Computed values

When a two-dimensional structure of RuCuBr₆ (space group C2/m) (2 layers) is calculated with r2SCAN+D3(BJ), the ionization potential is 6.48 eV.
We ran r2SCAN on In₃Au₂Sb (space group P4̄m2) and found that its average DOS within approximately ±0.4 eV of the Fermi level is 0.349 states/eV per atom.
We ran mBEEF on SnIn (space group Pmmn) and found that its average DOS within approximately ±0.4 eV of the Fermi level is 0.459 states/eV per atom.
We ran r2SCAN on an O_F center in Hg₃S₂F₂ (space group I2₁3) (12.5% O) and found that its length of lattice vector a is 8.171 Å, its average nearest-neighbor distance at the 3-coordinate dopant site is 2.327 Å and its ΔV/V (per-atom volumes) is -0.450 %.
We ran r2SCAN+D3(BJ) on a neutral N interstitial in MgTa2Pd9 (space group P4/mmm) (24-atom cell) and found that its average DOS within approximately ±0.4 eV of the Fermi level is 0.295 states/eV per atom.
We ran r2SCAN on the (100) surface of YCu2Zn (space group Pnma) (10.2 Å film) and found that its surface energy per unit area is 1.47 J/m^2.
We ran r2SCAN+D3(BJ) on a two-dimensional structure of VSe₂ (space group P6₃/mmc) (2 layers) and found that its cleaving energy is 0.46 J/m^2.
When As substituting for Al (next to 9 Al and 5 Ru) in Ru2Al3 (space group I4/mmm) (1 in 27) is calculated with PET-OMat-S (machine-learned potential), the energy of substitution is 0.18 eV.
We ran PBEsol on the (110) surface of TiVRuSn (space group F-43m) (6.7 Å film) and found that its surface energy per unit area is 2.01 J/m^2.
When Mn₁₂Si₃Ge (space group Pm3̄m) is calculated with PBEsol (remark: doubtful), the bulk modulus K is 222 GPa.
When a NbCuK₂Se₄(100) slab (space group Fddd) (5.7 Å film) is calculated with PET-MAD-S 1.6 (machine-learned potential), the surface energy per unit area is 0.90 J/m^2.
We ran HSE06 on zeta phase Zn₁₃Fe and found that its average DOS within approximately ±0.4 eV of the Fermi level is 0.207 states/eV per atom.
We ran HSE06 on a neutral V_La center (next to 2 C, 1 N and 3 O) in La₆CN₂O₃ (space group C2/m) (36-atom cell, from the pure elements) (remark: doubtful: it includes the strain energy of another functional's geometry) and found that its formation energy is 3.51 eV.
When Y₃Mg₄Sr (space group P4/mmm) is calculated with r2SCAN+SOC, the average DOS within approximately ±0.4 eV of the Fermi level is 0.928 states/eV per atom.
We ran PBEsol on a neutral V_Ag center in Ga₂AgLiS₄ (space group I4̄) (32-atom cell, from the pure elements) and found that its formation energy is 1.47 eV.
We ran PBEsol on Al₄AgNi₃ (space group R3m) and found that its length of lattice vector a is 2.721 Å, its c-axis length is 51.77 Å, its ρ is 5.880 g/cc, its average nearest-neighbour interatomic distance is 2.563 Å and its shortest nearest-neighbor distance is 2.399 Å.
When In₆Pd₆Ca (space group Immm) is calculated with HSE12s, the average DOS within approximately ±0.4 eV of the Fermi level is 0.432 states/eV per atom.
When a neutral Ta vacancy in Ca2MnTaO6 (space group P21/m) (40-atom cell) is calculated with r2SCAN50 (remark: doubtful), the theoretical widest band gap in the vicinity of the Fermi level is 3.862 eV.
When Mg2HgZnS4 (space group P3m1) is calculated with PET-MAD-S 1.6+D3(BJ) (machine-learned potential), the E_form is -1.17 eV per atom.
When a two-dimensional structure of SnZrS₄ (space group Pmc2₁) (1 layer) is calculated with LDA (remark: doubtful: it includes the strain energy of another functional's geometry), the E_form is -0.97 eV per atom.
When a neutral Liᵢ center in PbBPO₅ (space group P3₁21) (24-atom cell, from the pure elements) is calculated with r2SCAN, the formation energy is 0.55 eV.
When an Y_Hf center in Hf₂S (space group P6₃/mmc) (1 in 16) is calculated with SG4, the energy of substitution is 0.20 eV.
We ran PBEsol on a Si_In center in InZn₄Ba₂Ge₃ (space group P4̄m2) (1 in 4) and found that its average DOS within approximately ±0.4 eV of the Fermi level is 0.275 states/eV per atom.
When a neutral V_As center (site 2 of 5) in Ga₃In₃PAs₅ (space group Pm) (24-atom cell, from the pure elements) is calculated with MS2 (remark: doubtful: it includes the strain energy of another functional's geometry), the formation energy is 3.10 eV.
We ran r2SCAN on a sheet of AuCoF6 (space group P-1) (3 layers) and found that its ionization potential is 8.69 eV.
When a neutral Ta_Zr center in Nb₄TaZrN₆ (space group P3m1) (48-atom cell) is calculated with HSE12s, the average DOS within approximately ±0.4 eV of the Fermi level is 0.194 states/eV per atom.
We ran optB88-vdW on a neutral In-on-Te antisite (3-fold site) in Zr4InTe8 (space group R-3m) (26-atom cell, from the pure elements) (remark: doubtful: it includes the strain energy of another functional's geometry) and found that its formation energy is 2.54 eV.
We ran r2SCAN on MoNb₂Zr₃N₆ (space group P3m1) and found that its average DOS within approximately ±0.4 eV of the Fermi level is 0.386 states/eV per atom.
We ran PBEsol on Ag₂Te₂Se (space group C2/m) and found that its cell volume per atom is 25.2 A^3/atom.
We ran SOGGA on a Zn₅Pd₆Y(010) slab (space group Cmmm) (6.2 Å film) and found that its work function Φ is 4.42 eV.
We ran r2SCAN on Al₃MoSc₄ (space group I4/mmm) (remark: doubtful: the average over energy may be far from the value at the Fermi level itself, and can even change the other way) and found that its average DOS within approximately ±0.4 eV of the Fermi level is 0.593 states/eV per atom.
We ran r2SCAN+rVV10 on Se substituting for O (site 2 of 3) in SO3 (space group P21/c) (1 in 24) and found that its energy of substitution is 3.26 eV.